We ran HSE06 on r2SCAN geometries on an O atom (bonded to 3 In and 1 Ga; 3.43 Å from the defect) at interstitial H (charge -1; as a hydroxyl; nearest metals In at 2.5 Å, In at 2.7 Å, Zn at 2.8 Å, In at 2.8 Å and In at 3.1 Å) in amorphous InGaZnO4 of low density (5.24 g/cm³) (remark: such values missed their lab check; a learned potential made the glass; metals trap two of the electrons, and in HSE06 such forms are almost never as stable as charge +1; includes a lasting rearrangement of the glass) and found that its ¹⁷O C_Q is -2.86 MHz.
We ran r2SCAN on an O atom (neighbours Ga at 1.85 Å (which has 4 O), Ga at 1.97 Å (5 O), In at 2.13 Å (6 O); 2.36 Å from the defect) at an O vacancy holding one H (charge +1; as H on metal; the missing O was bonded to 2 Ga and 1 Zn; nearest metals Ga at 1.9 Å, Zn at 1.9 Å, Ga at 2.4 Å, Ga at 2.4 Å and Ga at 3.4 Å) in amorphous oxide with a metal composition of In:Ga:Zn = 2:1:1 (remark: such values missed their lab check; a learned potential made the glass) and found that its ¹⁷O C_Q is 4.91 MHz and its η (EFG) is 0.61.
We ran r2SCAN with semicore states on an O atom (bonded to 2 Ga and 1 Zn at 1.82 to 1.96 Å) in amorphous Ga-Zn oxide (Ga:Zn = 1:1) (defect-free, quenched sample 1) (remark: such values missed their lab check; a learned potential made the glass) and found that its ¹⁷O C_Q is 5.60 MHz.
When an O atom (bonded to 2 Ga and 1 Zn at 1.85 to 2.00 Å) in amorphous Ga-Zn oxide (Ga:Zn = 5:1) (defect-free, quenched sample 1) is calculated with LAK on r2SCAN geometries (remark: such values missed their lab check; a learned potential made the glass), the ¹⁷O C_Q is 4.99 MHz.
We ran r2SCAN with semicore states on an O atom (bonded to 3 In and 1 Zn at 1.93 to 2.30 Å) in indium zinc oxide (amorphous, 1 In per 1 Zn) (quenched structure 1, no defects) (remark: such values missed their lab check; a learned potential made the glass) and found that its ¹⁷O C_Q is -2.37 MHz.
When an O atom (bonded to 1 Ga and 2 Zn at 1.86 to 1.93 Å) in gallium zinc oxide (amorphous, 1 Ga per 2 Zn) (quenched structure 2, no defects) is calculated with r2SCAN with semicore states (remark: such values missed their lab check; a learned potential made the glass), the ¹⁷O C_Q is 3.77 MHz.
We ran r2SCAN on an O atom (bonded to 1 In, 1 Ga and 2 Zn at 1.96 to 2.28 Å) in amorphous In-Ga-Zn oxide (In:Ga:Zn = 1:1:2) (defect-free, quenched sample 6) (remark: such values missed their lab check; a learned potential made the glass) and found that its ¹⁷O C_Q is -2.69 MHz and its η (EFG) is 0.51.
When an O atom (bonded to 2 In and 1 Ga at 1.87 to 2.17 Å) in amorphous In-Ga-Zn oxide (In:Ga:Zn = 2:2:1) (defect-free, quenched sample 7) is calculated with r2SCAN with semicore states (remark: such values missed their lab check; a learned potential made the glass), the ¹⁷O C_Q is 5.54 MHz.